Computed values

Within HSE06 on r²SCAN geometries, an In atom (bonded to 5 O; to 6 O without the defect; 2.63 Å from the defect) at an O vacancy holding one H (charge +1; as H on metal; the missing O was bonded to 3 In; nearest metals In at 2.1 Å, In at 2.2 Å, In at 2.6 Å, Ga at 2.7 Å and Ga at 3.2 Å) in amorphous 2:1:3 indium-gallium-zinc oxide (remark: such values missed their lab check, which had only other elements; a learned potential made the glass) is found to have a quadrupole coupling C_Q of ¹¹⁵In of 282 MHz. Within LAK on r²SCAN geometries, an In atom (bonded to 4 O; 2.84 Å from the defect) at an O vacancy (charge +2; the missing O was bonded to 4 In; nearest metals In at 2.3 Å, In at 2.7 Å, In at 2.7 Å, In at 2.8 Å and In at 3.4 Å) in a-In-Zn-O (cation ratio In:Zn = 5:1) (remark: such values missed their lab check, which had only other elements; a learned potential made the glass) is found to have a quadrupole coupling C_Q of ¹¹⁵In of 235 MHz. An In atom (bonded to 6 O; 3.92 Å from the defect) at an O vacancy holding one H (charge +1; as H on metal; the missing O was bonded to 1 In and 2 Zn; nearest metals Zn at 1.9 Å, Zn at 2.0 Å, In at 2.1 Å, In at 3.3 Å and Ga at 3.4 Å) in amorphous 3:1:2 indium-gallium-zinc oxide was studied in r2SCAN meta-GGA (remark: such values missed their lab check, which had only other elements; a learned potential made the glass), where its quadrupole coupling C_Q of ¹¹⁵In equals 282 MHz and its field-gradient asymmetry η equals 0.56. An In atom (bonded to 6 O at 2.12 to 2.38 Å) in a-In-Ga-O (cation ratio In:Ga = 1:2) (sample 3, generated by quenching, no defect introduced) was studied in r2SCAN meta-GGA (remark: such values missed their lab check, which had only other elements; a learned potential made the glass; the sign means little, as η is near 1), where its quadrupole coupling C_Q of ¹¹⁵In equals 140 MHz and its field-gradient asymmetry η equals 0.93. Within HSE06 on r²SCAN geometries, an In atom (bonded to 5 O at 2.00 to 2.35 Å) in amorphous 2:3:1 indium-gallium-zinc oxide (sample 4, generated by quenching, no defect introduced) (remark: such values missed their lab check, which had only other elements; a learned potential made the glass) is found to have a quadrupole coupling C_Q of ¹¹⁵In of -312 MHz. Within r2SCAN meta-GGA, an In atom (bonded to 6 O; 3.41 Å from the defect) at an O vacancy holding one H (charge +1; as H on metal; the missing O was bonded to 4 In; nearest metals In at 2.0 Å, In at 2.4 Å, In at 2.5 Å, In at 2.6 Å and In at 3.4 Å) in am-In2O3 (remark: such values missed their lab check, which had only other elements; a learned potential made the glass) is found to have a quadrupole coupling C_Q of ¹¹⁵In of 126 MHz and a field-gradient asymmetry η of 0.43. An In atom (bonded to 5 O at 2.09 to 2.31 Å) in amorphous In-Ga-Zn oxide (In:Ga:Zn = 10:1:1) (defect-free, quenched sample 5) was studied in HSE06 on r²SCAN geometries (remark: such values missed their lab check, which had only other elements; a learned potential made the glass), where its quadrupole coupling C_Q of ¹¹⁵In equals 245 MHz. An In atom (bonded to 6 O at 2.09 to 2.28 Å) in amorphous In-Ga oxide (In:Ga = 2:1) (defect-free, quenched sample 6) was studied in r2SCAN meta-GGA (remark: such values missed their lab check, which had only other elements; a learned potential made the glass), where its quadrupole coupling C_Q of ¹¹⁵In equals -95 MHz and its field-gradient asymmetry η equals 0.69.